First-principles data

Crystal & Space group & Theory & Average electron effective mass [mₑ] \\
\hline
Mg2HgZn3O6 & C2 & mBJ & 0.38 \\
Sr3BaSi4N8 & Cm & PBEsol & 0.42 \\